r²SCAN+rVV10 predicts that a free-standing (011) slab of polar orthorhombic (Pca21) HfO<sub>2</sub> with 8 cation layers (P ∥ c, Cl⁻(ads) on the P+ face and H⁺(ads) on the P− face, 1 of each per 37 Å² cell) (remark: not checked against measurements) has a mean Bader charge of the cations in cation layer 7 from the face the polarization points toward of 2.67 e and a mean Bader charge of the cations in cation layer 8 from the face the polarization points toward of 2.61 e.